DFT results

We ran PBEsol on the (001) surface plane of ε-CoSi (film 4.4 angstroms in thickness) and found that its workfunction is 4.73 eV. Measurements on CoSi (P213) find a work function of 4.87 eV (polycrystal).